DFT results

At the MACE-MPA-0+D3(BJ) (machine-learned potential) level, Ba3TiSe5 (I4/mcm) shows an incompressibility of 37 GPa.
At the r2SCAN meta-GGA level, Nb2Ta3 (I4/mmm) shows a N(E) within ~0.2 eV of EF of 1.425 states/eV per atom, a polarization-averaged intraband plasma energy of 8.508 eV, a free-carrier plasma energy in the ab plane of 8.751 eV, a c-axis unscreened plasma energy of 7.999 eV, a ⟨ρλ⟩ (orientational average) of 4.373 10⁻¹⁶ Ω m² and a basal-plane resistivity scaling figure of merit (ρ0λ) of 4.126 10⁻¹⁶ Ω m².
At the GGA-PBEsol level, DyPtSb (F-43m) shows a net spin moment of 1.63 μB/atom.
At the HSE06 hybrid DFT level, CsFe2O4Rb3 (Amm2) (remark: doubtful) shows a reciprocal of the direction-averaged inverse hole effective mass of 6.617 mₑ.
According to SevenNet-l3i5 (machine-learned potential), SrMgGa2 (R3m) (remark: without LO-TO splitting) has an ω_max(Γ) of 182 1/cm.
According to r2SCAN meta-GGA, AlP (P42/mnm) has a wavenumber of the lowest-lying optical phonon at the Brillouin zone centre (negative if imaginary) of 50.63 1/cm.
According to r2SCAN meta-GGA, Sc3GeTe2 (Immm) has a wavenumber of the lowest-lying optical phonon at the Brillouin zone centre (negative if imaginary) of 77.41 1/cm.
According to HSE06 hybrid DFT, SrAgZnGa (R3m) has an elastic-constant Debye temperature TD of 217.9 K.
At the r2SCAN meta-GGA level, K2Na2S3SeZr (Cm) shows a K–neighbour distance averaged over the 4 closest atoms of 3.220 Å.
At the HSE06 hybrid DFT level, AgZn2Zr (P4/mmm) shows a N(E) within ~0.2 eV of EF of 0.504 states/eV per atom.
According to BEEF-vdW, NbPd8V3 (C2/m) has a calculated energy gap of 0.00 eV.
At the GGA-PBEsol level, zinc-blende AlN (+0.75% uniaxial deformation along [111]) shows a total energy per atom referenced to zero strain of 0.734 meV/atom and a uniaxial stress (+ tensile, − compressive) of 3.115 GPa.
At the HSE06 hybrid DFT level, H2PtSr (R-3m) (remark: doubtful: two programs disagree under PBEsol) shows a theoretical density of 6.958 g/cc.
At the SCAN level, AlGaN3Sc (I4mm) (remark: doubtful) shows an electron effective mass of 0.31 mₑ.
According to GGA-PBEsol, Li2MgGeS4 (I-4) has a cell volume per atom of 20.6 A^3/atom.
At the GGA-PBEsol level, In2AsSb (Pmm2) shows a ΔHf of -0.12 eV/atom.
At the r2SCAN+D3(BJ) level, AtCaHO (C2/m) shows a calculated energy gap of 3.28 eV.
At the MACE-MPA-0 (machine-learned potential) level, F6Tl2V (Fm-3m) (+1.6% uniaxial deformation along [111]) shows a total energy per atom referenced to zero strain of 0.206 meV/atom and a uniaxial stress (+ tensile, − compressive) of 0.170 GPa.
According to PET-OMAD-S (machine-learned potential), Co4SnSi7 (P-43m) has a cell volume per atom of 13.4 A^3/atom.
At the r2SCAN meta-GGA level, MgO8S2Sr (P-3m1) shows a calculated Eg^dir of 6.593 eV.
At the r2SCAN meta-GGA level, AuGa2La3 (P4/mmm) shows a wavenumber of the lowest-lying optical phonon at the Brillouin zone centre (negative if imaginary) of 44.76 1/cm.
At the GGA-PBEsol level, MgZrIrAl (F-43m) shows an electron effective mass of 1.21 mₑ.
At the HSE06 hybrid DFT level, Au2Ba2Zn (Immm) (at the lattice parameters of Ba2Rh2Zn) shows a N(E) within ~0.2 eV of EF of 0.442 states/eV per atom.
At the r2SCAN meta-GGA level, RaCd2Sb2 (P-3m1) shows a cell volume per atom of 34.1 A^3/atom.